Simulation summary

When Mo2STe7W2 [Pm] is calculated with PBE+rVV10L (remark: doubtful: it includes the strain energy of another functional's geometry), the formation energy is -0.23 eV/atom. We ran r²SCAN on a Hf_Ti center (site 2 of 2) in MoSi8Ti3 [C2] (site fraction 1/15) and found that its density of states within about 0.4 eV of the Fermi level is 0.367 states/eV per atom.